First-principles data

crystal & symmetry & theory & remark & result \\
\hline
Sr2ScGaSe5 & Cmc21 & r²SCAN+rVV10 and r²SCAN & signs depend on the cell's orientation & piezoelectric matrix element e$_{15}$ (stress-charge form) 0.13 C/m²; piezoelectric matrix element e$_{24}$ (stress-charge form) -0.03 C/m²; piezoelectric matrix element e$_{31}$ (stress-charge form) 0.11 C/m²; piezoelectric matrix element e$_{32}$ (stress-charge form) 0.29 C/m²; piezoelectric matrix element e$_{33}$ (stress-charge form) 0.00 C/m² \\
samarium indium germanide (Sm$_2$InGe$_2$) & P4/mbm, no. 127 & r²SCAN & - & ρ$_a$(300 K) 65 micro-ohm cm; ρ$_c$(300 K) 36 micro-ohm cm \\
Rb$_2$UO$_2$Cl$_4$·2H$_2$O & P$\bar{1}$, no. 2 & r²SCAN & without LO-TO splitting & top zone-centre optical mode 3744 cm⁻¹ \\
nickel titanium sulfide (NiTi$_3$S$_6$) & R$\bar{3}$, no. 148 & r²SCAN & - & average on-site IFC (Ni) 66 N/m; average on-site IFC (Ti) 131 N/m; average on-site IFC (S) 145 N/m \\